| compound | symmetry | functional | ΔH_f [eV per atom] | lab value |
|---|---|---|---|---|
| strontium zirconium trioxide | Cmcm, #63 | SevenNet-l3i5 (machine-learned potential) | -3.24 | SrZrO3 (Pnma): formation enthalpy -1778.2 kJ/mol (298 K) |